According to rev-vdW-DF2, CHCHCHC_ads on rhodium (111) has a smallest bond length between C of the adsorbate and Rh of the surface of 1.94 angstrom, a maximum C-C bond length within the adsorbate of 1.46 angstrom and a d_max(C-H) within the adsorbate of 1.12 angstrom.
At the rev-vdW-DF2 level, CH₃CCHC(CH₃)O(ads) on RhAl(110) with Al/Rh termination shows a smallest bond length between C of the adsorbate and Rh of the surface of 2.08 angstrom, a smallest bond length between C of the adsorbate and Al of the surface of 2.46 angstrom, a smallest bond length between O of the adsorbate and Al of the surface of 1.86 angstrom, a maximum C-C bond length within the adsorbate of 1.53 angstrom and a C–O bond length in the adsorbate of 1.29 angstrom.